{"compound": "dimagnesium silicate", "space_group": "Cmc21", "observed": "Mg2SiO4 (forsterite, olivine, Pnma): band gap 8.8 eV (approximate)", "method": "r²SCAN", "calculated energy gap [eV]": 5.75}
{"compound": "tritin tetraoxide", "space_group": "P42/mbc", "system": "absolute temperature 300 K", "method": "r²SCAN", "κL [W/(m·K)]": 6.9, "phonon thermal conductivity of the isotopically pure crystal [W/(m·K)]": 7.0, "lattice thermal conductivity at a crystallite size of 100 nm [W/(m·K)]": 3.8, "lattice thermal diffusivity αL [mm²/s]": 3.4, "volumetric heat capacity at constant volume [MJ/(m³ K)]": 2.02, "heat-capacity-weighted anharmonic linewidth-to-frequency ratio in percent": 1.7}
{"compound": "potassium nonachlorodimolybdate(III)", "space_group": "P63/m", "method": "r2SCAN+U+rVV10", "high-frequency edge of the phonon DOS [1/cm]": 351}
{"compound": "hexagonal bismuth orthophosphate", "space_group": "P3121", "system": "hole carriers", "method": "HSE06 + spin-orbit coupling", "peak τ-scaled power factor σS²/τ at room temperature [×10¹⁰ W/(m K² s)]": 12, "peak τ-scaled power factor σS²/τ at 600 K [×10¹⁰ W/(m K² s)]": 18, "peak τ-scaled power factor σS²/τ at 900 K [×10¹⁰ W/(m K² s)]": 23}